First-principles data

2H-SiC (P63mc), V substituting for Si, 1 in 18
functional: WC
remark: doubtful: it includes the strain energy of another functional's geometry
substitution energy: 2.4 eV

BaFe2Ga5 (C2/m)
functional: r²SCAN
calculated band gap: 0.0 eV

W4MoO12 (I4/mmm), Ta_W, substituted fraction x = 1/8
functional: vdW-DF2
remark: doubtful
net spin moment of the cell: 2.07 μB

YAlSi(10-10) surface (P-62m), 18.1 Å thin film
functional: HSE06
work function: 3.1 eV

Ra2CaWO6 (Fm-3m), (110) surface, 9.0 Å film
functional: r²SCAN
ionization energy: 5.3 eV

Pd3Ag2S(001) surface (P4_132), 7.2 Å thin film
functional: r²SCAN
mean distance to the nearest neighbour: 2.441 Å
distance between the film's outermost nuclei: 5.919 Å
shortest distance between two atoms: 2.254 Å

Sc4GeTe4 (C2/m), Bi_Te (4-fold site), substituted fraction x = 1/24
functional: r2SCAN+SOC
remark: doubtful: it includes the strain energy of another functional's geometry
substitution energy: 2.0 eV

IrNiGe2Si2 (R-3m)
functional: HISS
density of states within about 0.4 eV of the Fermi level: 0.197 states/eV per atom

MnV2ZrO6 (R3), Cd substituting for V (site 1 of 2), 1 in 8
functional: MS1
net spin moment of the cell: 7 μB
largest spin moment on one atom: 4.496 μB

Zr3MoRu2Si3 (Cm), Hf_Zr (site 1 of 2), substituted fraction x = 1/9
functional: PBEsol
density of states within about 0.4 eV of the Fermi level: 0.384 states/eV per atom

V4ZnGeC2 (P-6m2), (11-20) surface, 7.3 Å film
functional: HSE06
work function: 3.9 eV

Ti4Zn (Fmmm)
functional: PET-MAD-S 1.6 (machine-learned potential)
remark: doubtful: it relaxed to a cell whose proportions differ from the given one's by over 8%
volume: 17 Å³/atom